a Ga dangling bond (backed by two As and one O) near the interface of Al2O3 on cation-terminated In0.5Ga0.5As(001), 0.5 Å into the In0.5Ga0.5As from interface 2, the lower cation-terminated (001) face of In0.5Ga0.5As against Al2O3, total charge 0, reaction: Ga• + HCl → Ga-Cl + H by RPBE (remark: one path at one site in one model; the dangling bond's spin starts on another atom; the released atom ends up bonded, not free; the products have a lower arrangement; not checked against measurements) -> ΔE_FS vs. DB⁰ + HCl(g) 0.06 eV